DFT results

At the HSE06 on r2SCAN geometries level, an O atom (neighbours Ga at 1.82 Å (which has 5 O), Ga at 1.92 Å (4 O), Zn at 1.97 Å (4 O); 2.48 Å from the defect) at interstitial H (charge -1; as H on metal; nearest metals Ga at 1.6 Å, In at 2.0 Å, Ga at 2.9 Å, Ga at 3.1 Å and Ga at 3.1 Å) in amorphous InGaZnO4 of low density (5.24 g/cm³) (remark: such values missed their lab check; a learned potential made the glass; usually not the lowest form at this charge; the sign means little, as η is near 1) shows a nuclear quadrupole coupling constant C_Q of ¹⁷O of 5.53 MHz and an EFG asymmetry parameter η of 0.92.
At the r2SCAN level, an O atom (bonded to 1 In and 3 Zn; 2.95 Å from the defect) at an O vacancy (charge +2; the missing O was bonded to 1 In, 1 Ga and 1 Zn; nearest metals Zn at 2.2 Å, In at 2.2 Å, Ga at 2.3 Å, Zn at 3.3 Å and In at 3.4 Å) in non-crystalline In–Ga–Zn oxide with [In]:[Ga]:[Zn] = 4:2:3 (remark: such values missed their lab check; a learned potential made the glass; the sign means little, as η is near 1) shows a nuclear quadrupole coupling constant C_Q of ¹⁷O of 1.89 MHz and an EFG asymmetry parameter η of 0.94.